formula, space group, system, theory, remark, total magnetic moment per cell [μ_B], max. atomic spin moment ms [μ_B]
Hf2TiSiO8, I-4m2, "substitutional Sb on the Ti site, 1 in 4", PBEsol, -, 1, 0.135
potassium tantalate, Pm-3m, "substitutional Ti on the K site, 1 in 8", r2SCAN, "doubtful: the moment doesn't fit the electron count, so bands are partly filled on this k-mesh", 1.897, 1.426